DFT results

Task: estimate the r2SCAN ΔSCF result for H_i–H_i in CaF2 (Fm-3m) (charge 0, atom: Ca with 8 F at 2.34 to 2.38 Å and 1 H at 2.55 Å, 2.5 Å from the defect) (remark: such values missed their lab check, which had only other elements).
Answer: Ca 2p binding energy shift with respect to the pristine bulk 0.11 eV, initial-state component of the calcium 2p XPS chemical shift, referenced to the defect-free host 0.13 eV and final-state term of the Ca 2p CLS (referenced to the defect-free bulk) -0.02 eV